Simulation summary

Crystal & Space group & Functional & Result \\
\hline
HfSe$_{5}$ & Cmcm, #63 & rVV10 & Voigt–Reuss–Hill shear modulus 10.97 GPa; polycrystalline Young's modulus (Hill) 29.38 GPa; highest Γ-point phonon frequency of the simulation cell 272.1 1/cm; ν$_{H}$ 0.339 \\
In$_{2}$TlRbCl$_{4}$ & P2/m, #10 & DFT-PBEsol & Voigt–Reuss–Hill shear modulus 6.91 GPa; polycrystalline Young's modulus (Hill) 18.73 GPa; highest Γ-point phonon frequency of the simulation cell 150.3 1/cm; ν$_{H}$ 0.355; aggregate compressional wave velocity V$_{P}$ 2.684 km s⁻¹; speed of sound (shear waves, polycrystal) 1.272 km s⁻¹ \\
Mn$_{2}$Zn$_{2}$Sn$_{2}$AgCuSe$_{8}$ & C2, #5 & SevenNet-0 (machine-learned potential) & Voigt–Reuss–Hill shear modulus 9.85 GPa; polycrystalline Young's modulus (Hill) 27.54 GPa; highest Γ-point phonon frequency of the simulation cell 194.6 1/cm; energy of mixing ΔE$_{mix}$ (reference states: CuSnZnMnSe$_{4}$ and AgSnZnMnSe$_{4}$, both in space group I$\bar{4}$) 0.589 meV per atom; ν$_{H}$ 0.398; aggregate compressional wave velocity V$_{P}$ 3.393 km s⁻¹ \\
antiperovskite SnSr$_{3}$O & Pm$\bar{3}$m, #221 & MACE-MPA-0 (machine-learned potential) & Voigt–Reuss–Hill shear modulus 36.87 GPa; polycrystalline Young's modulus (Hill) 87.47 GPa; ν$_{H}$ 0.186; aggregate compressional wave velocity V$_{P}$ 4.461 km s⁻¹; speed of sound (shear waves, polycrystal) 2.771 km s⁻¹; elastic-constant Debye temperature T$_{D}$ 301.3 K \\
AlKSe$_{2}$ & C2/c, #15 & PET-OMat-S+D3(BJ) (machine-learned potential) & Voigt–Reuss–Hill shear modulus 6.80 GPa; polycrystalline Young's modulus (Hill) 18.25 GPa; ν$_{H}$ 0.343; aggregate compressional wave velocity V$_{P}$ 2.960 km s⁻¹; speed of sound (shear waves, polycrystal) 1.447 km s⁻¹; elastic-constant Debye temperature T$_{D}$ 158.1 K \\
AuAgCs$_{6}$O$_{2}$ & P$\bar{6}$m2, #187 & DFT (r2SCAN) & Voigt–Reuss–Hill shear modulus 3.76 GPa; polycrystalline Young's modulus (Hill) 9.95 GPa; energy of mixing ΔE$_{mix}$ (reference states: Cs$_{3}$AuO and Cs$_{3}$AgO, both in space group P63/mmc) 1.435 meV per atom; ν$_{H}$ 0.323 \\
CoRhLaAs$_{2}$ & P4/nmm, #129 & SevenNet-0 (machine-learned potential) & Voigt–Reuss–Hill shear modulus 33.10 GPa; polycrystalline Young's modulus (Hill) 91.46 GPa; single-crystal elastic constant C11 167.1 GPa; single-crystal elastic constant C12 99.61 GPa; single-crystal elastic constant C13 110.7 GPa; single-crystal elastic constant C33 187.1 GPa \\
ordered RhAl$_{2.25}$In$_{0.75}$ & P1, #1 & PET-OMat-S (machine-learned potential) & Voigt–Reuss–Hill shear modulus 35.07 GPa; polycrystalline Young's modulus (Hill) 95.01 GPa; highest Γ-point phonon frequency of the simulation cell 380.6 1/cm; energy of mixing ΔE$_{mix}$ (reference states: RhIn$_{3}$ and RhAl$_{3}$, both in space group Pnma) 84.65 meV per atom; ν$_{H}$ 0.354; aggregate compressional wave velocity V$_{P}$ 5.104 km s⁻¹ \\
Pb$_{3}$SnPt$_{12}$ & Im$\bar{3}$m, #229 & PET-OMAD-S (machine-learned potential) & Voigt–Reuss–Hill shear modulus 48.28 GPa; polycrystalline Young's modulus (Hill) 133.4 GPa; highest Γ-point phonon frequency of the simulation cell 160.7 1/cm; energy of mixing ΔE$_{mix}$ (reference states: Pt$_{3}$Sn and Pt$_{3}$Pb, both in space group Pm$\bar{3}$m) 0.427 meV per atom; ν$_{H}$ 0.382; aggregate compressional wave velocity V$_{P}$ 3.623 km s⁻¹ \\
Ca4Po3Te & Pm-3m & PET-MAD-S 1.6 (machine-learned potential) & Voigt–Reuss–Hill shear modulus 25.95 GPa; polycrystalline Young's modulus (Hill) 63.62 GPa; highest Γ-point phonon frequency of the simulation cell 152.2 1/cm; energy of mixing ΔE$_{mix}$ (reference states: CaPo and CaTe, both in space group Fm$\bar{3}$m) 2.572 meV per atom; ν$_{H}$ 0.226; aggregate compressional wave velocity V$_{P}$ 3.625 km s⁻¹ \\
Al$_{6}$Co$_{6}$Nb$_{2}$WTa & I4mm, #107 & PET-OMat-S (machine-learned potential) & Voigt–Reuss–Hill shear modulus 62.13 GPa; polycrystalline Young's modulus (Hill) 164.4 GPa; highest Γ-point phonon frequency of the simulation cell 373.2 1/cm; energy of mixing ΔE$_{mix}$ (reference states: TaNbCo$_{3}$Al$_{3}$ and WNbCo$_{3}$Al$_{3}$, both in space group P4mm) 1.434 meV per atom; ν$_{H}$ 0.323; aggregate compressional wave velocity V$_{P}$ 5.478 km s⁻¹ \\
Ni2AuZn & P4/mmm & SevenNet-l3i5 (machine-learned potential) & Voigt–Reuss–Hill shear modulus 42.34 GPa; polycrystalline Young's modulus (Hill) 115.7 GPa; single-crystal elastic constant C11 185.1 GPa; single-crystal elastic constant C12 128.9 GPa; single-crystal elastic constant C13 125.5 GPa; single-crystal elastic constant C33 164.8 GPa \\
GaNi$_{8}$Sr$_{4}$SiGe$_{2}$ & Pm, #6 & PET-OMat-S (machine-learned potential) & Voigt–Reuss–Hill shear modulus 25.56 GPa; polycrystalline Young's modulus (Hill) 67.23 GPa; highest Γ-point phonon frequency of the simulation cell 364.9 1/cm; energy of mixing ΔE$_{mix}$ (reference states: Sr$_{2}$Ni$_{4}$GaGe and Sr$_{2}$Ni$_{4}$SiGe, both in space group P21/m) 1.366 meV per atom; ν$_{H}$ 0.315; aggregate compressional wave velocity V$_{P}$ 4.059 km s⁻¹ \\
Al$_{3}$Ga$_{2}$Zr & C2/c, #15 & PET-MAD-S 1.6 (machine-learned potential) & Voigt–Reuss–Hill shear modulus 26.51 GPa; polycrystalline Young's modulus (Hill) 72.51 GPa; ν$_{H}$ 0.367; aggregate compressional wave velocity V$_{P}$ 4.992 km s⁻¹; speed of sound (shear waves, polycrystal) 2.285 km s⁻¹; elastic-constant Debye temperature T$_{D}$ 298.3 K \\
Sn$_{3}$Ni$_{2}$RhSc$_{3}$ & P$\bar{6}$2m, #189 & PET-OMat-S (machine-learned potential) & Voigt–Reuss–Hill shear modulus 57.85 GPa; polycrystalline Young's modulus (Hill) 148.2 GPa; single-crystal elastic constant C11 193.1 GPa; single-crystal elastic constant C12 73.81 GPa; single-crystal elastic constant C13 87.53 GPa; single-crystal elastic constant C33 137.4 GPa \\
TiLiRb$_{2}$Cl$_{6}$ & P$\bar{3}$m1, #164 & MACE-MPA-0 (machine-learned potential) & Voigt–Reuss–Hill shear modulus 6.30 GPa; polycrystalline Young's modulus (Hill) 16.80 GPa; single-crystal elastic constant C11 33.90 GPa; single-crystal elastic constant C12 11.65 GPa; single-crystal elastic constant C13 6.11 GPa; single-crystal elastic constant C33 35.42 GPa \\